crystal, space group, case, functional, remark, result
a-InGaZnO4, -, "Ga atom (bonded to 4 O; 2.58 Å from the defect) at an O vacancy holding two H (charge +2; as one H on metal and a hydroxyl; the missing O was bonded to 2 In, 1 Ga and 1 Zn; nearest metals In at 2.0 Å, Zn at 2.1 Å, Ga at 2.3 Å, In at 2.8 Å and Zn at 3.2 Å)", LAK on r2SCAN geometries, "such values missed their lab check; a learned potential made the glass; the sign means little, as η is near 1", quadrupole coupling C_Q of ⁷¹Ga -19.0 MHz
CoAl, "Pm-3m, cubic", "randomly placed interstitial O atoms, 2.8 per 100 lattice sites", DFT (PBEsol), the interstitials may not be on their most stable site, shortest distance from O to the nearest O 2.64 Å; shortest distance from O to the nearest Al 1.80 Å; shortest distance from O to the nearest Co 1.82 Å; shortest distance from Al to the nearest Al 2.74 Å; shortest distance from Al to the nearest Co 2.26 Å; shortest distance from Co to the nearest Co 2.51 Å
bare Ru(0001), -, "reaction [C4H4S]* + Ru(tmm)(CO)3 → [C4H4S]Ru(tmm)(CO)2* + CO (Ru(tmm)(CO)3 = tricarbonyl(trimethylenemethane)ruthenium) at a full inhibitor layer of thiophene (bound by thiophene → C4H4S*; 2.5 per nm²), less one molecule per cell,, 1.57 nm² cell, gas at 10 Pa", transition-state theory on rev-vdW-DF2//r2SCAN+rVV10, "not checked against measurements; from a constrained structure, not a true saddle; the top may be a constrained point on the way into the layer; with estimated vibrations", log10 of the rate constant of the reaction from the adsorbed state in s⁻¹ (250 °C) 7.4
"NH2- and NH-covered beta-phase Si3N4(0001) (6.0 and 6.0 per nm², respectively)", -, "surface N atom (bonded to H and Si, and to Si of the adsorbate; donating an H bond to N; level with the adsorbate-free surface's top heavy atom) beside the adsorbed product of the step N-H* + Si2H6 → N-SiH3* + SiH4, coverage 0.67 per nm²", r2SCAN ΔSCF on r2SCAN+rVV10 geometries, "its lab check passed, but had no case like this; the product may have lower forms", "core-level N 1s binding energy (from the vacuum level of the adsorbate-free surface, calibrated to one measured line) 401.54 eV; core-level N 1s binding-energy shift (relative to the substrate's own line) 1.12 eV; initial-state part of the N 1s shift (relative to the substrate's own line) 0.59 eV; final-state (screening) part of the N 1s shift (relative to the substrate's own line) 0.53 eV"
gas-phase reaction SiF4(PMe3) → SiF4 + PMe3, -, -, ωB97M-V//PBE0-D3(BJ), not checked against measurements, bond dissociation enthalpy at 298 K 18.8 kJ/mol; Gibbs energy of reaction at 298 K and 1 bar -25 kJ/mol; Gibbs energy of reaction at 500 K and 1 bar -57 kJ/mol; Gibbs energy of reaction at 700 K and 1 bar -89 kJ/mol
"Hf0.5Zr0.5O2:Ge (polar orthorhombic, Pca2_1) with Ge on 6.25% of cation sites and 1.56% of O sites vacant, the vacancies uncompensated", -, "stress-free, one quasi-random Hf15Zr15Ge2O63 cell", r2SCAN+rVV10, -, mean Born effective charge of Ge 3.63 e; mean Born effective charge of Hf 5.24 e; mean Born effective charge of Zr 5.33 e; mean Born effective charge of O -2.63 e
elementary step N2H4* + Cl* → NH2NH* + HCl* on Cu(111), -, -, harmonic transition-state theory on RPBE//rev-vdW-DF2, a lower minimum than the products' lies just after the saddle, "log10 of the backward rate constant in s⁻¹ (300 °C, per site at unit coverages) 10.7"
SiBrI3 adsorbed on the Si-terminated TiSi(210) surface (b < c < a), -, -, detailed balance with unit sticking on RPBE//rev-vdW-DF2, "the same calculation in rev-vdW-DF2 missed its lab check on binding energies; an adsorbate has partly split; some starts fell apart, so it may be short-lived", log10 of the desorption rate constant in s⁻¹ (200 °C) 8.4; log10 of the desorption rate constant in s⁻¹ (300 °C) 9.8; log10 of the desorption rate constant in s⁻¹ (400 °C) 10.8
"clean, distorted cubic TaN(100) surface", -, "C atom (bonded to 3 H and Si) of intact adsorbed SiMe2(NMe2)2, coverage 0.65 per nm²", RPBE ΔSCF on r2SCAN+rVV10 geometries, "not checked against measurements; the thin slab distorts; the surface is metastable, as it has a lower form; partly dissociated, with a bond stretched by over 18%; the slab is probably too thin, so it may be 0.4 eV off; the hole is probably overscreened in this small cell", "core-level C 1s binding-energy shift (relative to C bonded to 3 H and Si in gaseous SiMe2(NMe2)2, after adding the adsorbate-free surface's work function) -1.08 eV"
amorphous Ga-Zn oxide (Ga:Zn = 5:1), -, "Ga atom (bonded to 5 O; 3.40 Å from the defect) at interstitial H (charge -1; as H on metal; nearest metals Ga at 1.7 Å, Ga at 2.0 Å, Ga at 2.2 Å, Ga at 2.7 Å and Ga at 2.9 Å)", r2SCAN meta-GGA, such values missed their lab check; a learned potential made the glass; usually not the lowest form at this charge, quadrupole coupling C_Q of ⁷¹Ga 15.1 MHz; field-gradient asymmetry η 0.66
"Si(111), with one H on each top Si atom", -, "etch step (*Si)SiHCl2 → *SiH + SiCl2(g) (SiCl2 leaving), 1.15 nm² cell", transition-state theory on HSE06-D3(BJ)//r2SCAN+rVV10 with a ωB97M-V cluster correction, r2SCAN+rVV10 missed its lab check on barriers, log10 of the rate constant of crossing the barrier in s⁻¹ (25 °C) -21.1; log10 of the rate constant of crossing the barrier in s⁻¹ (250 °C) -6.5; log10 of the rate constant of crossing the barrier in s⁻¹ (600 °C) 1.3
"NH2/H-terminated AlN(10-10) (one NH2 on each surface Al, one H on each surface N)", -, "band of the antisymmetric deformation of CH3 bonded to N (mixed with the antisymmetric deformation of CH3 bonded to C; scissor of CH2 bonded to C and N; 7 modes per cell) at the reacting site after the step N-H* + Hf(NEtMe)4 → N-Hf(NEtMe)3* + HNEtMe, 0.9 nm² cell", DFT (PBEsol), "not checked against measurements; the product may have lower forms; rough, from few k-points", "infrared intensity (per cell, summed over both in-plane directions) 41 km/mol"